Calculated properties

According to PET-OMat-S (machine-learned potential), Hf2ZrW3N6 [P-62m] has a Voigt–Reuss–Hill shear modulus of 185.4 GPa, a VRH Young's modulus of 461.1 GPa, an elastic stiffness coefficient c11 of 553.2 GPa, an elastic stiffness coefficient c12 of 138.3 GPa, an elastic stiffness coefficient c13 of 185.0 GPa and an elastic stiffness coefficient c33 of 574.5 GPa. According to MACE-MPA-0 (machine-learned potential), Sc3As2Se [C2/m] (C2/m order) has an average volume per atom of 20.6 Å3/atom. At the HSE06+D3(BJ) level, Ta2Sn2S7Se [P3m1] (at 2 GPa) shows a near-Fermi-level density of states (DOS, window half-width ≈ 0.4 eV) of 0.228 states/eV per atom. According to SCAN+rVV10, NbSSe [R3m] has a near-Fermi-level density of states (DOS, window half-width ≈ 0.2 eV) of 0.922 states/eV per atom. According to r2SCAN, In5AlP5Sb [Pmm2] has a formation enthalpy of -0.37 eV per atom. At the r2SCAN level, AgCeCu2 [P6_3/mmc] (remark: doubtful) shows a spin polarization near EF of 65.05 %. At the TASK level, Pb2NbSnO6 [P4/mmm] shows a reflectance (589 nm) of 6.368 %, a refractive index at a wavelength of 589 nm of 1.638, a k (589 nm) of 0.197, a refractive index at a wavelength of 193 nm of 2.126 and a k (193 nm) of 1.615. According to PBEsol, Cs2NaZnF6 [Fm-3m] (-0.5% biaxial strain in the (111) plane) has an average volume per atom of 16.3 Å3/atom.